Computed values

1. (010)-oriented VCuO3 surface (space group Cm), 11.0 Å thick: HSE06 calculated VBM–CBM gap 0.51 eV
2. (100)-oriented Nb3Ta8 surface (space group C2/m), 7.7 Å thick: PBEsol calculated VBM–CBM gap 0.00 eV
3. Zn2Ag2La (space group I4/mmm): HSE12s calculated VBM–CBM gap 0.00 eV
4. AgMg3Sr4, thin (110)-oriented layer, ~11 Å thick, indexed on the ordered crystal's axes: HSE06 calculated VBM–CBM gap 0.00 eV
5. (110)-oriented orthorhombic PtSi surface, 6.1 Å thick: HSE06 calculated VBM–CBM gap 0.00 eV [lab value: bulk PtSi (B31, Pnma): band gap 0 eV (a metal, no gap)]
6. VMnFeAl (space group F-43m), (110) surface, 8.0 Å film: r2SCAN (remark: doubtful) calculated VBM–CBM gap 0.00 eV
7. NbInO4 (space group C2): HSE06 calculated VBM–CBM gap 4.43 eV
8. IrMnTiGe (space group F-43m): HSE06 calculated VBM–CBM gap 1.23 eV
9. Ga2InAs2Sb (space group Imm2): LDA calculated VBM–CBM gap 0.00 eV
10. CaGeSeO6 (space group P312), (11-20) surface, 4.9 Å film: HSE06 calculated VBM–CBM gap 4.59 eV
11. Ge2SeTe (space group P21/m), sheet, 2 layers: rev-vdW-DF2 (remark: doubtful: the cells may differ in a second way, such as a distortion that only some of them made, so their differences needn't come from the stated change) calculated VBM–CBM gap 0.42 eV
12. ZrMo2SiC4 (space group P3m1), (11-20) surface, 5.1 Å film: HSE06 calculated VBM–CBM gap 0.00 eV
13. W3Te4, thin (10-11)-oriented layer, thickness: approx. 14 Å: TASK calculated VBM–CBM gap 0.00 eV
14. GaAlInP2As (space group C2): HSE06 calculated VBM–CBM gap 1.99 eV
15. (10-11)-oriented Zr3O2 surface (space group R-3c), 11.5 Å thick: PBEsol calculated VBM–CBM gap 0.00 eV
16. Zn5MgSSe5 (space group Pm): B1WC calculated VBM–CBM gap 2.41 eV
17. (11-20)-oriented TiTa3C4 surface (space group R-3m), 4.7 Å thick: r2SCAN+SOC calculated VBM–CBM gap 0.00 eV
18. K2Al2As2O (space group P-1): CAM-B3LYP calculated VBM–CBM gap 5.35 eV
19. (110)-oriented BiInPt2Ti2 surface (space group I-42d), 6.6 Å thick: HISS calculated VBM–CBM gap 0.00 eV
20. InCo2U2 (space group P4/mbm): PBEsol calculated VBM–CBM gap 0.00 eV
21. Ge3As2P (space group C2/m): r2SCAN+D3(BJ) calculated VBM–CBM gap 0.67 eV
22. MgLiNaTe2 (space group Cm): MVS calculated VBM–CBM gap 3.39 eV
23. Zr2VCu3 (space group R-3m): HSE06 calculated VBM–CBM gap 0.00 eV
24. Nb2Ta2C3 (space group R-3m): HISS calculated VBM–CBM gap 0.00 eV